DFT results

HSE06 on r2SCAN+rVV10 geometries gives RP Ba₄Ti₃O₁₀ (stress-free) (remark: not checked against measurements) a ΔE with respect to 3 BaTiO₃ in the perovskite structure + 1 BaO in the rock-salt structure of -404.0 meV per formula unit.